Calculated properties

Formula	Space group	System	Theory	Result
Al$_{16}$Hf$_{6}$Os$_{7}$	Fm$\bar{3}$m	-	r²SCAN	interband ε2 (3 eV) 8.8; interband ε2 (5 eV) 7.5
B$_{4}$GdOs	Pbam	-	r²SCAN	mean Bader charge (Gd) 1.66 e; mean Bader charge (Os) -0.04 e; mean Bader charge (B) -0.41 e
YInS3	P21/m	-	r²SCAN+rVV10 shifted to the HSE06 gap	onset of direct absorption at 1 per μm 3.25 eV; calculated onset above band gap 0.25 eV; onset of direct absorption at 10 per μm 3.68 eV; direct absorption at 589 nm 0.00 per μm; efficiency of an ideal solar cell 0.5 μm thick by direct absorption 2.4 %
TiV$_{8}$	I4/mmm	-	r²SCAN	log moment slope with log volume 12.0; hydrostatic bulk modulus 134 GPa
HfIn$_{3}$	I4/mmm	-	r²SCAN	colour CIELAB (L*) 84; colour CIELAB (a*) -1; colour CIELAB (b*) 0.00; colour CIELAB (C*) 1
Ca2Ag3Sn4	Fmmm	-	r²SCAN	formation energy -0.2 eV per atom
SrZn5	Cmcm	-	r²SCAN	interband ε2 (3 eV) 17; interband ε2 (5 eV) 3.7
K2NpSbSe4	P2/m	237Np Mössbauer spectrum	r²SCAN+rVV10	isomer shift against NpAl2 (Np) 23 mm/s